r²SCAN predicts that V₂Pd [P4/nmm, no. 129] has a ρ of 8.29 g/cm^3, a signed distance to the hull of all other phases (positive above) of -4 meV/atom, a cohesive energy of the solid of 4.68 eV atom⁻¹ and an electronic DOS g(E_F) of 0.78 per eV per atom. r²SCAN gives KLaF₄ [P4/mmm, no. 123] a ρ of 4.11 g/cm^3, a signed distance to the hull of all other phases (positive above) of 19 meV/atom and a cohesive energy of the solid of 5.39 eV atom⁻¹. r²SCAN predicts that K₂NaNb₂O₂(PO₄)₃ [Cc, no. 9] has a ρ of 3.37 g/cm^3, a signed distance to the hull of all other phases (positive above) of 41 meV/atom and a cohesive energy of the solid of 5.56 eV atom⁻¹. r²SCAN gives ZrNbTlC [P6₃mc, no. 186] a ρ of 9.69 g/cm^3, a cohesive energy of the solid of 6.02 eV atom⁻¹ and an electronic DOS g(E_F) of 0.296 per eV per atom. r²SCAN gives ThIrSn [P4/nmm, no. 129] a ρ of 12.28 g/cm^3, a signed distance to the hull of all other phases (positive above) of 309 meV/atom, a cohesive energy of the solid of 6.10 eV atom⁻¹ and an electronic DOS g(E_F) of 0.58 per eV per atom. r2SCAN+rVV10 gives Sr₂BeSb₂ [Ibam, no. 72] a ρ of 4.78 g/cm^3, a signed distance to the hull of all other phases (positive above) of 3 meV/atom and a cohesive energy of the solid of 3.60 eV atom⁻¹. r2SCAN+D4 predicts that LiCd₂BrCl₄ [Cm, no. 8] has a ρ of 3.91 g/cm^3 and a signed distance to the hull of all other phases (positive above) of 25 meV/atom. r2SCAN+rVV10 predicts that Nb₃Se₅Br₇ [P2₁/m, no. 11] has a ρ of 5.03 g/cm^3, a signed distance to the hull of all other phases (positive above) of 10 meV/atom and a cohesive energy of the solid of 3.87 eV atom⁻¹. r2SCAN+rVV10 predicts that CaMgSi2P4 [I-4] has a ρ of 2.42 g/cm^3, a signed distance to the hull of all other phases (positive above) of 65 meV/atom and a cohesive energy of the solid of 4.09 eV atom⁻¹. r2SCAN+U predicts that orthorhombic perovskite MgTiO3 [Pnma] has a ρ of 4.05 g/cm^3. Measurements on MgTiO3 (rhombohedral, R-3) find a density of 3.84 g/cm³. r²SCAN predicts that InTe2 [P-3m1] has a ρ of 6.68 g/cm^3, a signed distance to the hull of all other phases (positive above) of 152 meV/atom, a cohesive energy of the solid of 2.54 eV atom⁻¹ and an electronic DOS g(E_F) of 0.56 per eV per atom. r²SCAN gives BaCa₂TiO₅ [Immm, no. 71] a ρ of 4.61 g/cm^3, a signed distance to the hull of all other phases (positive above) of 35 meV/atom and a cohesive energy of the solid of 6.08 eV atom⁻¹. r²SCAN gives Sr₃UN₄ [Fmm2, no. 42] a ρ of 6.56 g/cm^3, a signed distance to the hull of all other phases (positive above) of 24 meV/atom and a cohesive energy of the solid of 5.01 eV atom⁻¹. PBE gives Ti₆SbSe [Pm3̄, no. 200] a ρ of 6.00 g/cm^3, a signed distance to the hull of all other phases (positive above) of 139 meV/atom, a cohesive energy of the solid of 4.99 eV atom⁻¹ and an electronic DOS g(E_F) of 1.64 per eV per atom. r²SCAN predicts that GeAs₂Te₄ [I4/mmm, no. 139] has a ρ of 6.24 g/cm^3, a signed distance to the hull of all other phases (positive above) of 160 meV/atom, a cohesive energy of the solid of 2.54 eV atom⁻¹ and an electronic DOS g(E_F) of 0.43 per eV per atom. In the lab, GeAs2Te4 (trigonal, R-3m) shows a density of 6.26 g/cm³ (X-ray density). r²SCAN predicts that LuScS₂ [Pmmn, no. 59] has a ρ of 6.36 g/cm^3, a signed distance to the hull of all other phases (positive above) of 8 meV/atom, a cohesive energy of the solid of 5.65 eV atom⁻¹ and an electronic DOS g(E_F) of 0.46 per eV per atom. r²SCAN gives Rb₂PdH₆ [Fm3̄m, no. 225] a ρ of 3.04 g/cm^3, a signed distance to the hull of all other phases (positive above) of -18 meV/atom and a cohesive energy of the solid of 2.46 eV atom⁻¹. r²SCAN predicts that LiAsTe₂ [Fd3̄m, no. 227] has a ρ of 5.46 g/cm^3, a signed distance to the hull of all other phases (positive above) of 70 meV/atom and a cohesive energy of the solid of 2.63 eV atom⁻¹. r²SCAN gives SrPdP [P6̄m2, no. 187] a ρ of 5.65 g/cm^3, a signed distance to the hull of all other phases (positive above) of -50 meV/atom, a cohesive energy of the solid of 4.21 eV atom⁻¹ and an electronic DOS g(E_F) of 0.44 per eV per atom. r²SCAN predicts that L12 TiIr₃ has a ρ of 18.09 g/cm^3, a signed distance to the hull of all other phases (positive above) of -106 meV/atom and an electronic DOS g(E_F) of 0.67 per eV per atom. r2SCAN+rVV10 predicts that Na₂Ca(O₂)₂ [C2/m, no. 12] has a ρ of 2.88 g/cm^3, a signed distance to the hull of all other phases (positive above) of 59 meV/atom and a cohesive energy of the solid of 3.88 eV atom⁻¹. PBEsol predicts that SrMg₂As₂ [I4/mmm, no. 139] has a ρ of 4.00 g/cm^3. r2SCAN+rVV10 predicts that HgMnS₂ [R3m, no. 160] has a ρ of 5.70 g/cm^3, a signed distance to the hull of all other phases (positive above) of 41 meV/atom and a cohesive energy of the solid of 3.22 eV atom⁻¹. r2SCAN+rVV10 gives SrPbS₂ [R3̄m, no. 166] a ρ of 5.54 g/cm^3, a signed distance to the hull of all other phases (positive above) of 25 meV/atom and a cohesive energy of the solid of 4.37 eV atom⁻¹.